Calculated properties

1. zinc-blende CdTe [F-43m, cubic], (Ag_{Cd}–H_{i}) defect complex, charge 0, atom: Te with 1 Ag at 2.72 Å and 3 Cd at 2.81 to 2.82 Å, 2.7 Å from the defect: r2SCAN ΔSCF (remark: such values missed their lab check, which had only other elements) core-level Te 3d binding-energy shift (relative to the perfect crystal) -0.15 eV, initial-state part of the Te 3d shift (relative to the perfect crystal) -0.15 eV, final-state (screening) part of the Te 3d shift (relative to the perfect crystal) 0.00 eV
2. monoclinic ZrO2, Te_{O}, charge +2, on the O site with 3 Zr at 2.05 to 2.16 Å, atom: Te with 3 O at 2.17 to 2.64 Å and 7 Zr at 2.63 to 3.62 Å, part of the defect: r2SCAN ΔSCF (remark: such values missed their lab check, which had only other elements) core-level Te 3d binding-energy shift (relative to Te on O's site at charge 0) 2.38 eV, initial-state part of the Te 3d shift (relative to Te on O's site at charge 0) 2.30 eV, final-state (screening) part of the Te 3d shift (relative to Te on O's site at charge 0) 0.08 eV